Crystal; Space group; Method; Electron effective mass m* [m_e]
HfS3Se3Sn2; P3m1, trigonal; r2SCAN+D3(BJ); 0.45
As2Sr3; P-3m1, trigonal; N12; 0.39
Ca2Cl6Pb; C2/m, monoclinic; MS1; 0.94
Sn2Ge3Si3; Cm; hybrid DFT (HSE06); 0.20